{"compound": "ZnSnSbAs", "space_group": "P4̄", "system": "2 + 2 superlattice", "method": "PBE+D3", "theoretical Eg [eV]": 0.00}
{"compound": "ordered InSe₀.₅S₀.₅", "system": "nanosheet, two layers, parallel, Se over a hollow", "method": "PET-OMAD-S+D3(BJ) (machine-learned potential)", "interlayer binding energy Eb of the two sheets [J m-2]": 0.466}
{"compound": "Pd3CoS2Te2", "space_group": "P3m1", "method": "GGA-PBE", "volume per atom [A^3/atom]": 18.4}
{"compound": "tin(IV) sulfide", "system": "nanosheet", "method": "PBE+D3(BJ)", "E_f [eV atom⁻¹]": -0.48}
{"compound": "NiPtPd2Si4", "space_group": "Pm", "system": "1 + 1 superlattice", "method": "MACE-MPA-0 (machine-learned potential)", "E_f [eV atom⁻¹]": -0.57}
{"compound": "Co₂AgPd", "space_group": "P6̄m2", "system": "1 + 1 superlattice", "method": "PET-OMat-S (machine-learned potential)", "volume per atom [A^3/atom]": 14.0}
{"compound": "CoNiSi₂", "space_group": "Pmm2", "method": "PET-OMat-S (machine-learned potential)", "E_f [eV atom⁻¹]": -0.45}
{"compound": "BeSiCS", "system": "nanosheet, two layers, parallel, S over Be", "method": "PBEsol+D3(BJ)", "remark": "doubtful: the gap is so narrow that the bands may be crossed or inverted", "theoretical smallest direct gap [eV]": 1.542}
{"compound": "BiSbTe₃", "system": "nanosheet, two layers, parallel, Te over Te", "method": "PBE+D3(BJ)", "theoretical Eg [eV]": 0.64}
{"compound": "Sc2GaAlO6", "space_group": "R3", "method": "SevenNet-0 (machine-learned potential)", "E_f [eV atom⁻¹]": -2.98}
{"compound": "Cd₃HgS₂Te₂", "space_group": "P3m1", "method": "PET-MAD-S 1.6 (machine-learned potential)", "volume per atom [A^3/atom]": 30.2}
{"compound": "WMoP2SbAs", "space_group": "Pm", "system": "2 + 2 superlattice", "method": "rSCAN", "E_f [eV atom⁻¹]": -0.16}